Formula	System	Theory	Remark	Result
amorphous HfO<sub>2</sub> film surface with an areal OH density of 6.7/nm²	reaction C2H5S* + H2O → EtSH + OH* at a full inhibitor layer of ethanethiol (bound by EtSH + OH* → C2H5S* + H2O; 3.3 per nm²), 1.19 nm² supercell, gas pressure 10 Pa	transition-state theory on optB88-vdW//r²SCAN+rVV10	r2SCAN+rVV10 missed its lab check on layers' densities and losses; one patch of a glass that a learned potential made; the reference surface relaxed to a lower form; the saddle may be that of another motion	Arrhenius activation energy of the reaction from the adsorbed state at 250 °C 0.57 eV; log10 of the forward rate constant from the adsorbed state (s⁻¹) at 250 °C 6.0; log10(k<sub>rev</sub>/s⁻¹) at 250 °C 5.4; log10 of the reaction probability at 250 °C -5.0
bare tungsten(110)	reaction C6H5S* + H2 → PhSH + H* at a full inhibitor layer of benzenethiol (bound by PhSH → C6H5S* + ½ H2; 2.0 per nm²), 1.48 nm² supercell, gas pressure 10 Pa	transition-state theory on r²SCAN+rVV10	this method missed its lab check on layers' densities and losses; a lower path may exist; the products lie above the transition state	Arrhenius activation energy of the reaction from the adsorbed state at 250 °C 0.95 eV; log10 of the pre-exponential factor for the reaction from the adsorbed state in s⁻¹ at 250 °C 10.0; log10 of the forward rate constant from the adsorbed state (s⁻¹) at 250 °C 0.9; log10 of the reaction probability at 250 °C -34.5
bare TiN(100) slab	reaction Rh(acac)3 → Rh(acac)2* + acac* (Rh(acac)3 = tris(acetylacetonato)rhodium), 1.78 nm² supercell, gas pressure 10 Pa	transition-state theory on rev-vdW-DF2//r²SCAN+rVV10	this method missed its lab check on sticking probabilities; a higher saddle may lie on the way; crowded by its periodic images; the adsorbed molecule has a nearly broken bond	Arrhenius activation energy of the reaction from the adsorbed state at 250 °C 0.61 eV; log10 of the forward rate constant from the adsorbed state (s⁻¹) at 250 °C 5.8; log₁₀ of the forward reaction rate per surface site (s⁻¹) at 250 °C, back reaction ignored 4.1
bare copper(100)	reaction MoCl5 → MoCl4* + Cl*, 1.01 nm² supercell, gas pressure 10 Pa	transition-state theory on rev-vdW-DF2//r²SCAN+rVV10	this method missed its lab check on sticking probabilities; the saddle may be that of another motion	Arrhenius activation energy of the reaction from the adsorbed state at 250 °C 0.22 eV; log10 of the forward rate constant from the adsorbed state (s⁻¹) at 250 °C 10.7; log10(k<sub>rev</sub>/s⁻¹) at 250 °C 8.1; log₁₀ of the forward reaction rate per surface site (s⁻¹) at 250 °C, back reaction ignored 4.1
amorphous SiO2 with 4.1 OH per nm²	reaction [C8H17O3P]H* + MoO2Cl2 → [C8H17O3P]MoO2Cl* + HCl at a full inhibitor layer of octylphosphonic acid (bound by OctPO3H2 + OH* → PC8H18O3* + H2O; 4.1 per nm²), 1.45 nm² cell, gas at 10 Pa	transition-state theory on ωB97M-V//r²SCAN+rVV10	not checked against measurements; an unconfirmed saddle; one patch of a glass that a learned potential made; the slab has a lower form; with estimated vibrations	Arrhenius activation energy of the reaction from the adsorbed state at 400 °C 0.70 eV; log10 of the forward rate constant from the adsorbed state (s⁻¹) at 400 °C 6.3; log10 of the reaction probability at 400 °C -7.3
bare Ru(0001)	reaction NiCp2 → Ni(C5H5)* + C5H5* (NiCp2 = bis(cyclopentadienyl)nickel) at a full inhibitor layer of aniline (bound by aniline → C6H6N* + ½ H2; 1.9 per nm²), less one molecule per cell,, 1.57 nm² cell, gas at 10 Pa	transition-state theory on optB88-vdW//r²SCAN+rVV10	not checked against measurements; a higher saddle may lie on the way; from a constrained structure, not a true saddle; with estimated vibrations	Arrhenius activation energy of the reaction from the adsorbed state at 250 °C 0.23 eV; log10 of the forward rate constant from the adsorbed state (s⁻¹) at 250 °C 11.5; log10(k<sub>rev</sub>/s⁻¹) at 250 °C 2.1; log10 of the reaction probability at 250 °C 0.0